DFT results

[DFT-PBEsol] NaIrS2 [P-3m1, No. 164]: elastic constant C13 = 40.87 GPa, elastic constant C33 = 97.05 GPa, elastic constant C44 = 26.98 GPa, Poisson's ratio (Hill average) = 0.280, longitudinal speed of sound in a polycrystal = 4.496 km/s, transverse speed of sound in a polycrystal = 2.486 km/s
[vdW-DF2] CsRhSe2 [P-3m1, No. 164]: elastic constant C13 = 25.15 GPa, elastic constant C33 = 79.61 GPa, elastic constant C44 = 21.32 GPa, Poisson's ratio (Hill average) = 0.271, longitudinal speed of sound in a polycrystal = 3.650 km/s, transverse speed of sound in a polycrystal = 2.044 km/s
[DFT-PBEsol] VNi [P4/nmm, No. 129]: elastic constant C13 = 168.5 GPa, elastic constant C33 = 337.3 GPa, elastic constant C44 = 118.2 GPa, Poisson's ratio (Hill average) = 0.364
[DFT-PBEsol] Rb2GeBr2I2 [I4/mmm, No. 139]: elastic constant C13 = 5.97 GPa, elastic constant C33 = 28.64 GPa, elastic constant C44 = 2.73 GPa, Poisson's ratio (Hill average) = 0.316, longitudinal speed of sound in a polycrystal = 2.507 km/s, transverse speed of sound in a polycrystal = 1.302 km/s
[HISS] Zn7S2Te5 [R3m]: elastic constant C13 = 32.41 GPa, elastic constant C33 = 111.8 GPa, elastic constant C44 = 25.04 GPa, Poisson's ratio (Hill average) = 0.287
[DFT-PBEsol] Fe6Co [R-3, No. 148]: elastic constant C13 = 121.0 GPa, elastic constant C33 = 375.6 GPa, elastic constant C44 = 88.61 GPa, largest spin moment on one atom = 2.318 μB, Poisson's ratio (Hill average) = 0.291, longitudinal speed of sound in a polycrystal = 6.302 km/s
[DFT-PBEsol] Sc2TiZn6 [P6/mmm, No. 191]: elastic constant C13 = 53.50 GPa, elastic constant C33 = 135.9 GPa, elastic constant C44 = 59.00 GPa, largest spin moment on one atom = 0.296 μB, Poisson's ratio (Hill average) = 0.223, longitudinal speed of sound in a polycrystal = 5.460 km/s
[rVV10] Sr2TeBr2 [R-3m, No. 166]: elastic constant C13 = 13.61 GPa, elastic constant C33 = 23.45 GPa, elastic constant C44 = 9.48 GPa, Poisson's ratio (Hill average) = 0.285
[DFT-PBEsol] Sc2SbS [R3m, No. 160]: elastic constant C13 = 80.02 GPa, elastic constant C33 = 156.3 GPa, elastic constant C44 = 70.55 GPa, Poisson's ratio (Hill average) = 0.318, longitudinal speed of sound in a polycrystal = 5.138 km/s, transverse speed of sound in a polycrystal = 2.656 km/s
[DFT-PBEsol] Be2SnGeP4 [I-4, No. 82]: elastic constant C13 = 55.47 GPa, elastic constant C33 = 140.7 GPa, elastic constant C44 = 69.00 GPa, Poisson's ratio (Hill average) = 0.224, longitudinal speed of sound in a polycrystal = 6.521 km/s, transverse speed of sound in a polycrystal = 3.890 km/s
[DFT-PBEsol] FeCoSi [P-62m, No. 189]: elastic constant C13 = 185.6 GPa, elastic constant C33 = 261.9 GPa, elastic constant C44 = 126.0 GPa, largest spin moment on one atom = 2.220 μB, Poisson's ratio (Hill average) = 0.322, longitudinal speed of sound in a polycrystal = 6.750 km/s
[DFT-HSE06] Ga5AlN5As [P3, No. 143]: elastic constant C13 = 82.65 GPa, elastic constant C33 = 341.7 GPa, elastic constant C44 = 82.51 GPa, Poisson's ratio (Hill average) = 0.257, Vickers hardness (empirical estimate) = 14.49 GPa